Computed values

According to HLE17, a sheet of TaGaOCl4 has an ionization energy of 8.9 eV.
At the HSE06 hybrid DFT level, the (10-10) surface of Rb2LiRhBr6 (P-3m1) (18.9 Å film) shows an ionization energy of 6.3 eV.
According to r²SCAN+D3(BJ)-ATM, a neutral Zr vacancy (VZr) in a sheet of ZrS2Br2 (30 atoms/cell) has an ionization energy of 6.3 eV.
According to DFT-LDA, RbMgBi(1 0 0) (P4/nmm) (film thickness 4.9 Å) has an ionization energy of 3.2 eV.